Relaxed structures from a DFT study of Pt on Si's site at the perfect screw dislocation in Si (Fd-3m)

They can include metastable forms and reference structures, such as a clean host or a free molecule. Learned potentials proposed many of the starting structures, and made any amorphous part.

The defect in the dipole's cell (PtSi575, charge +2), relaxed in r2SCAN:
576
Lattice="20.3435 -18.8596 1.9249 19.8426 18.8596 -1.9245 0 0 15.3992" pbc="T T T"
Si 28.893 9.814 -0.952
Si 13.281 8.968 -0.7
Si 26.661 9.065 -0.734
Si 13.276 6.611 -0.63
Si 15.502 9.771 -0.557
Si 24.411 13.009 -0.576
Si 17.764 5.876 -0.467
Si 24.447 5.92 -0.536
Si 19.982 6.68 -0.455
Si 19.974 9.039 -0.498
Si 22.195 9.842 -0.539
Si 15.5 12.13 -0.523
Si 22.188 12.203 -0.485
Si 17.718 12.932 -0.446
Si 17.791 3.52 -0.323
Si 17.696 15.289 -0.309
Si 19.906 16.104 -0.29
Si 13.567 -0.451 0.048
Si 32.267 0.33 0.038
Si 15.733 0.363 -0.03
Si 39.04 0.385 0.018
Si 19.839 18.457 -0.034
Si 5.59 0.443 0.083
Si 24.66 -3.501 0.387
Si 13.501 -2.81 0.362
Si 28.94 0.451 0.43
Si 5.484 2.789 0.363
Si 34.525 3.476 0.412
Si 26.885 -2.7 0.53
Si 11.315 -3.7 0.647
Si 32.301 2.673 0.572
Si 7.715 3.514 0.61
Si 11.306 -6.02 0.723
Si 7.71 5.89 0.702
Si 29.152 -6.649 0.825
Si 30.023 6.666 0.854
Si 30.021 9.026 0.926
Si 9.053 -6.686 1.046
Si 9.924 6.659 1.045
Si 9.926 9.024 0.96
Si 31.354 -5.842 1.144
Si 31.333 -3.437 1.208
Si 27.78 3.624 1.226
Si 27.781 5.961 1.151
Si 12.156 9.783 1.172
Si 25.548 9.846 1.235
Si 12.201 2.678 1.347
Si 14.408 5.843 1.337
Si 25.544 12.213 1.3
Si 6.76 -2.662 1.379
Si 16.63 6.643 1.434
Si 23.329 6.703 1.399
Si 16.625 9.001 1.383
Si 23.32 9.063 1.368
Si 18.845 9.803 1.427
Si 14.377 12.917 1.388
Si 4.543 -3.486 1.502
Si 33.577 -2.787 1.534
Si 25.582 2.779 1.521
Si 14.422 3.484 1.489
Si 21.108 5.903 1.475
Si 18.837 12.161 1.473
Si 21.054 12.967 1.461
Si 10.28 -0.548 1.606
Si 18.919 2.736 1.633
Si 21.132 3.543 1.61
Si 21.026 15.323 1.608
Si 25.556 0.422 1.832
Si 23.377 -0.385 1.903
Si 33.48 -0.442 1.884
Si 2.187 0.416 1.911
Si 12.401 0.355 1.883
Si 18.992 0.384 1.899
Si 35.704 0.368 1.94
Si 16.783 -0.429 1.951
Si 6.671 -0.337 2.03
Si 19.151 -16.122 2.195
Si 21.363 -15.307 2.21
Si 21.288 -3.536 2.204
Si 16.832 -2.784 2.186
Si 23.502 -2.726 2.25
Si 21.347 -12.949 2.341
Si 19.094 -6.696 2.341
Si 21.314 -5.892 2.349
Si 14.618 -3.587 2.292
Si 35.658 2.71 2.288
Si 4.357 3.575 2.288
Si 16.882 -12.219 2.386
Si 23.566 -12.145 2.412
Si 16.878 -9.858 2.433
Si 23.569 -9.786 2.443
Si 19.1 -9.056 2.388
Si 14.631 -5.943 2.425
Si 14.658 -13.019 2.48
Si 25.798 -6.623 2.51
Si 10.15 -2.771 2.514
Si 12.415 -9.092 2.63
Si 25.789 -8.979 2.578
Si 12.415 -6.742 2.635
Si 28.054 -3.489 2.575
Si 31.158 3.507 2.594
Si 28.034 -5.857 2.697
Si 8.81 2.87 2.656
Si 31.155 5.866 2.718
Si 8.705 0.564 2.933
Si 28.821 0.577 2.911
Si 28.894 9.828 2.903
Si 7.933 -5.866 3.037
Si 11.057 5.851 3.036
Si 32.5 -6.717 3.076
Si 28.912 2.884 3.11
Si 26.672 6.697 3.139
Si 13.275 9.001 3.145
Si 26.667 9.06 3.133
Si 7.942 -3.496 3.157
Si 30.26 -2.748 3.2
Si 11.058 3.485 3.181
Si 13.28 6.638 3.219
Si 24.446 5.926 3.319
Si 19.97 9.034 3.349
Si 15.502 9.78 3.292
Si 22.192 9.836 3.307
Si 15.495 12.137 3.325
Si 24.407 12.998 3.262
Si 34.708 -3.587 3.449
Si 24.466 3.57 3.445
Si 17.757 5.869 3.381
Si 19.977 6.674 3.391
Si 22.185 12.196 3.362
Si 17.714 12.938 3.404
Si 3.391 -2.718 3.483
Si 15.563 2.699 3.47
Si 17.78 3.51 3.521
Si 17.691 15.296 3.544
Si 36.92 -2.784 3.555
Si 22.254 2.765 3.553
Si 19.901 16.107 3.566
Si 26.776 -0.339 3.74
Si 3.235 -0.377 3.828
Si 20.114 -0.401 3.847
Si 36.875 -0.431 3.811
Si 15.605 0.356 3.828
Si 22.309 0.413 3.814
Si 39.078 0.384 3.85
Si 19.829 18.457 3.846
Si 13.378 -0.457 3.929
Si 5.4 0.437 3.901
Si 32.509 0.365 3.918
Si 22.491 -16.093 4.11
Si 17.955 -3.566 4.124
Si 20.167 -2.754 4.1
Si 18.031 -15.342 4.153
Si 24.645 -3.485 4.236
Si 13.487 -2.802 4.21
Si 30.398 -0.552 4.188
Si 5.469 2.796 4.214
Si 18.01 -12.984 4.291
Si 24.687 -12.929 4.339
Si 20.229 -12.179 4.276
Si 20.225 -9.819 4.315
Si 15.758 -6.722 4.338
Si 22.444 -6.654 4.298
Si 17.976 -5.923 4.261
Si 34.522 3.492 4.272
Si 15.761 -9.08 4.374
Si 22.447 -9.015 4.354
Si 24.666 -5.848 4.393
Si 26.865 -2.669 4.356
Si 32.301 2.69 4.423
Si 13.544 -12.235 4.451
Si 26.909 -12.147 4.508
Si 13.542 -9.882 4.511
Si 26.912 -9.793 4.517
Si 11.254 -3.525 4.461
Si 7.654 3.685 4.497
Si 11.265 -5.9 4.559
Si 7.668 6.004 4.569
Si 29.151 -6.686 4.683
Si 30.02 6.663 4.704
Si 29.141 -9.043 4.76
Si 9.929 9.022 4.814
Si 30.02 9.024 4.773
Si 9.048 -6.668 4.904
Si 9.92 6.665 4.892
Si 31.402 -6.018 5.002
Si 27.801 5.902 5.038
Si 31.415 -3.699 5.064
Si 27.806 3.537 5.135
Si 12.161 9.765 5.053
Si 25.535 9.865 5.08
Si 6.768 -2.694 5.201
Si 12.211 2.65 5.225
Si 14.406 5.836 5.184
Si 23.319 6.706 5.249
Si 16.624 9 5.232
Si 23.315 9.065 5.218
Si 25.531 12.221 5.15
Si 14.382 12.909 5.249
Si 4.547 -3.503 5.341
Si 14.43 3.471 5.343
Si 21.1 5.906 5.323
Si 16.63 6.639 5.285
Si 18.847 9.803 5.276
Si 18.839 12.164 5.321
Si 21.059 12.97 5.311
Si 33.597 -2.812 5.383
Si 25.581 2.788 5.379
Si 8.683 0.533 5.456
Si 18.91 2.737 5.477
Si 21.122 3.549 5.455
Si 21.034 15.329 5.457
Si 33.666 -0.458 5.74
Si 6.563 -0.371 5.737
Si 18.974 0.383 5.722
Si 25.673 0.442 5.664
Si 16.782 -0.432 5.752
Si 23.455 -0.372 5.755
Si 2.19 0.413 5.814
Si 35.828 0.36 5.795
Si 12.297 0.325 5.877
Si 19.165 -16.124 6.041
Si 16.825 -2.784 6.026
Si 21.375 -15.314 6.057
Si 14.613 -3.59 6.136
Si 21.292 -3.528 6.058
Si 23.507 -2.716 6.107
Si 35.676 2.702 6.128
Si 4.355 3.573 6.145
Si 21.354 -12.956 6.19
Si 16.886 -12.21 6.239
Si 19.102 -9.05 6.241
Si 19.096 -6.691 6.195
Si 21.315 -5.886 6.202
Si 14.665 -13.01 6.341
Si 23.573 -12.155 6.263
Si 16.881 -9.851 6.286
Si 23.567 -9.797 6.292
Si 14.632 -5.946 6.266
Si 25.793 -9.016 6.421
Si 12.408 -6.728 6.438
Si 25.789 -6.654 6.353
Si 28.011 -3.509 6.392
Si 8.817 2.756 6.365
Si 12.409 -9.085 6.454
Si 28.013 -5.873 6.538
Si 10.161 -2.881 6.507
Si 31.126 3.486 6.454
Si 31.137 5.854 6.568
Si 30.365 -0.592 6.68
Si 10.262 -0.575 6.782
Si 28.891 9.82 6.751
Si 7.917 -5.862 6.895
Si 30.259 -2.901 6.908
Si 11.04 5.845 6.882
Si 32.509 -6.745 6.982
Si 7.912 -3.496 7.036
Si 11.026 3.477 7.005
Si 26.653 6.735 6.962
Si 13.282 8.965 7.002
Si 26.655 9.081 6.968
Si 28.911 2.764 7.064
Si 13.276 6.609 7.07
Si 15.501 9.77 7.144
Si 24.412 13.005 7.123
Si 17.764 5.876 7.233
Si 24.44 5.93 7.165
Si 19.984 6.679 7.245
Si 19.974 9.039 7.202
Si 22.196 9.841 7.16
Si 15.499 12.13 7.18
Si 22.188 12.202 7.215
Si 34.71 -3.596 7.306
Si 3.408 -2.72 7.327
Si 15.581 2.708 7.328
Si 24.452 3.574 7.295
Si 17.717 12.933 7.256
Si 36.917 -2.787 7.415
Si 22.24 2.769 7.397
Si 17.793 3.52 7.377
Si 17.693 15.29 7.396
Si 19.902 16.104 7.415
Si 32.389 0.313 7.603
Si 22.282 0.414 7.631
Si 3.36 -0.377 7.693
Si 13.57 -0.449 7.747
Si 20.079 -0.401 7.681
Si 26.652 -0.378 7.694
Si 36.869 -0.438 7.71
Si 15.737 0.365 7.67
Si 39.054 0.383 7.725
Si 19.828 18.456 7.684
Si 5.586 0.441 7.786
Si 20.155 -2.753 7.947
Si 28.765 0.542 7.947
Si 22.487 -16.092 7.972
Si 18.04 -15.34 7.998
Si 17.943 -3.561 7.972
Si 18.015 -12.984 8.138
Si 20.232 -12.18 8.122
Si 22.44 -6.662 8.148
Si 17.967 -5.92 8.111
Si 24.643 -3.506 8.085
Si 13.502 -2.809 8.062
Si 5.482 2.786 8.064
Si 34.522 3.468 8.105
Si 24.688 -12.93 8.199
Si 20.225 -9.822 8.163
Si 15.753 -9.08 8.225
Si 22.445 -9.02 8.202
Si 15.747 -6.721 8.189
Si 24.66 -5.865 8.238
Si 26.862 -2.703 8.222
Si 32.304 2.643 8.231
Si 13.527 -12.228 8.301
Si 11.316 -3.698 8.347
Si 7.713 3.51 8.311
Si 26.903 -12.131 8.406
Si 13.525 -9.863 8.359
Si 26.907 -9.782 8.394
Si 11.306 -6.017 8.424
Si 7.708 5.885 8.404
Si 29.145 -6.68 8.527
Si 29.143 -9.041 8.612
Si 30.018 6.671 8.556
Si 30.022 9.03 8.627
Si 9.053 -6.681 8.748
Si 9.923 6.652 8.748
Si 9.924 9.016 8.665
Si 31.368 -5.934 8.858
Si 31.365 -3.576 8.924
Si 27.757 3.683 8.941
Si 27.766 6.002 8.869
Si 12.159 9.76 8.887
Si 25.547 9.849 8.942
Si 12.201 2.679 9.048
Si 14.408 5.844 9.04
Si 25.544 12.215 9.003
Si 6.76 -2.663 9.08
Si 16.631 6.642 9.135
Si 23.327 6.705 9.104
Si 16.625 9.001 9.084
Si 23.319 9.065 9.071
Si 18.846 9.803 9.127
Si 14.374 12.913 9.094
Si 4.543 -3.489 9.203
Si 33.577 -2.81 9.228
Si 25.571 2.794 9.221
Si 14.423 3.485 9.19
Si 21.107 5.904 9.178
Si 18.837 12.161 9.174
Si 21.054 12.966 9.162
Si 10.282 -0.547 9.305
Si 18.919 2.737 9.336
Si 21.132 3.544 9.315
Si 21.025 15.322 9.31
Si 33.462 -0.467 9.549
Si 25.494 0.435 9.531
Si 23.333 -0.38 9.608
Si 2.179 0.414 9.621
Si 12.403 0.355 9.583
Si 18.993 0.385 9.607
Si 35.683 0.351 9.633
Si 16.784 -0.428 9.655
Si 6.671 -0.338 9.731
Si 19.155 -16.123 9.896
Si 21.365 -15.308 9.911
Si 21.28 -3.537 9.903
Si 16.833 -2.783 9.888
Si 23.489 -2.723 9.946
Si 21.347 -12.952 10.043
Si 19.091 -6.698 10.042
Si 14.619 -3.586 9.992
Si 35.651 2.697 9.982
Si 4.355 3.574 9.991
Si 16.881 -12.221 10.085
Si 23.564 -12.15 10.113
Si 16.877 -9.86 10.133
Si 23.564 -9.792 10.143
Si 19.098 -9.057 10.089
Si 14.632 -5.942 10.126
Si 21.309 -5.894 10.05
Si 14.658 -13.027 10.178
Si 25.787 -6.636 10.206
Si 10.151 -2.77 10.214
Si 12.415 -9.089 10.331
Si 25.782 -8.989 10.277
Si 12.416 -6.74 10.335
Si 28.029 -3.517 10.253
Si 31.157 3.477 10.268
Si 28.02 -5.876 10.39
Si 28.8 0.544 10.432
Si 8.809 2.869 10.357
Si 31.155 5.843 10.405
Si 8.706 0.564 10.633
Si 28.895 9.828 10.605
Si 7.934 -5.864 10.738
Si 11.057 5.85 10.739
Si 32.505 -6.749 10.799
Si 30.248 -2.825 10.827
Si 28.914 2.844 10.769
Si 26.667 9.066 10.846
Si 7.943 -3.495 10.858
Si 11.057 3.484 10.883
Si 13.281 6.634 10.926
Si 26.673 6.705 10.86
Si 13.276 8.997 10.859
Si 24.447 5.928 11.026
Si 15.502 9.779 10.994
Si 22.192 9.836 11.01
Si 15.495 12.137 11.028
Si 24.407 12.998 10.965
Si 17.757 5.868 11.082
Si 19.977 6.674 11.093
Si 19.97 9.033 11.05
Si 22.186 12.196 11.063
Si 17.713 12.939 11.106
Si 34.698 -3.588 11.155
Si 3.391 -2.719 11.184
Si 15.564 2.699 11.171
Si 17.78 3.51 11.224
Si 24.47 3.571 11.154
Si 17.686 15.298 11.246
Si 36.908 -2.785 11.261
Si 22.258 2.766 11.26
Si 19.897 16.107 11.267
Si 26.779 -0.333 11.384
Si 3.236 -0.378 11.531
Si 36.819 -0.435 11.534
Si 15.605 0.356 11.531
Si 22.312 0.415 11.537
Si 19.821 18.458 11.545
Si 13.379 -0.457 11.631
Si 20.117 -0.399 11.56
Si 32.419 0.319 11.583
Si 5.401 0.438 11.602
Si 39.039 0.38 11.565
Si 30.303 -0.649 11.729
Si 22.488 -16.094 11.813
Si 17.956 -3.566 11.826
Si 20.168 -2.754 11.804
Si 18.024 -15.349 11.851
Si 24.643 -3.482 11.925
Si 13.488 -2.802 11.911
Si 5.469 2.797 11.915
Si 18.006 -12.99 11.99
Si 24.686 -12.93 12.04
Si 20.226 -12.181 11.976
Si 20.223 -9.821 12.016
Si 15.757 -6.724 12.038
Si 22.444 -6.654 11.998
Si 17.976 -5.923 11.962
Si 26.858 -2.656 12.029
Si 34.508 3.475 11.963
Si 13.54 -12.243 12.146
Si 15.759 -9.084 12.074
Si 22.445 -9.015 12.054
Si 24.666 -5.845 12.089
Si 32.289 2.659 12.104
Si 26.908 -12.148 12.209
Si 13.54 -9.889 12.21
Si 26.91 -9.793 12.217
Si 11.255 -3.524 12.161
Si 7.655 3.687 12.197
Si 11.266 -5.899 12.259
Si 7.669 6.006 12.269
Si 29.144 -6.685 12.381
Si 30.028 6.648 12.396
Si 29.138 -9.043 12.462
Si 9.929 9.028 12.515
Si 30.022 9.012 12.469
Si 9.049 -6.667 12.605
Si 9.92 6.67 12.593
Si 31.39 -6.02 12.71
Si 31.386 -3.697 12.742
Si 27.819 5.862 12.736
Si 27.841 3.477 12.826
Si 12.156 9.781 12.761
Si 25.535 9.867 12.787
Si 6.769 -2.694 12.9
Si 12.211 2.649 12.925
Si 14.407 5.832 12.887
Si 16.625 8.999 12.932
Si 23.315 9.064 12.92
Si 25.531 12.223 12.855
Si 4.549 -3.503 13.041
Si 14.43 3.468 13.044
Si 21.101 5.905 13.026
Si 16.629 6.638 12.985
Si 23.32 6.704 12.953
Si 18.847 9.803 12.975
Si 18.841 12.163 13.019
Si 14.379 12.914 12.95
Si 21.06 12.97 13.01
Si 33.57 -2.819 13.084
Si 25.603 2.776 13.078
Si 8.685 0.533 13.154
Si 18.912 2.737 13.18
Si 21.124 3.548 13.159
Si 21.036 15.329 13.154
Si 6.567 -0.37 13.436
Si 18.975 0.383 13.431
Si 25.747 0.433 13.364
Si 33.514 -0.475 13.478
Si 16.783 -0.433 13.456
Si 23.505 -0.37 13.463
Si 35.723 0.344 13.522
Si 2.186 0.415 13.512
Si 12.296 0.324 13.577
Si 19.155 -16.126 13.743
Si 16.826 -2.785 13.727
Si 21.369 -15.315 13.758
Si 14.614 -3.592 13.837
Si 21.301 -3.525 13.759
Si 23.52 -2.715 13.807
Si 35.652 2.693 13.83
Si 4.355 3.578 13.845
Si 21.353 -12.955 13.891
Si 16.879 -12.217 13.937
Si 19.1 -9.051 13.941
Si 19.098 -6.691 13.895
Si 21.318 -5.884 13.902
Si 14.658 -13.023 14.036
Si 23.574 -12.149 13.963
Si 16.879 -9.856 13.985
Si 23.574 -9.787 13.991
Si 14.631 -5.948 13.966
Si 25.802 -8.997 14.12
Si 12.407 -6.731 14.137
Si 25.804 -6.628 14.051
Si 28.024 -3.445 14.065
Si 8.818 2.756 14.063
Si 12.409 -9.089 14.152
Si 28.035 -5.831 14.236
Si 10.161 -2.881 14.206
Pt 30.366 -0.391 14.21
Si 31.16 3.487 14.151
Si 31.147 5.854 14.266
Si 30.257 -2.705 14.525
Si 10.262 -0.575 14.483
Si 7.917 -5.861 14.595
Si 11.04 5.846 14.581
Si 32.499 -6.722 14.691
Si 7.913 -3.496 14.736
Si 28.983 2.682 14.744
Si 11.026 3.478 14.704
Si 26.665 6.711 14.653
Si 34.696 -3.591 15.006
Si 3.41 -2.719 15.025
Si 15.581 2.705 15.028
Si 24.465 3.563 14.992
Si 36.907 -2.786 15.116
Si 22.25 2.765 15.097
Si 22.309 0.41 15.33
Si 3.365 -0.374 15.386
Si 20.097 -0.401 15.381
Si 26.776 -0.377 15.407
Si 36.846 -0.436 15.401
Si 20.161 -2.753 15.648
Si 22.486 -16.089 15.671
Si 18.024 -15.349 15.698
Si 17.948 -3.561 15.672
Si 18.008 -12.99 15.837
Si 20.227 -12.182 15.822
Si 22.446 -6.659 15.847
Si 17.969 -5.919 15.81
Si 24.691 -12.924 15.899
Si 20.225 -9.823 15.862
Si 15.755 -9.079 15.924
Si 22.447 -9.018 15.902
Si 15.749 -6.721 15.889
Si 24.67 -5.859 15.94
Si 13.532 -12.227 15.998
Si 26.906 -12.12 16.105
Si 13.527 -9.862 16.057
Si 26.914 -9.767 16.092
Si 29.149 -9.018 16.31
